compound, space group, method, calculated electronic band gap [eV]
BiSbGeO5, "Cm, no. 8", PBEsol, 2.2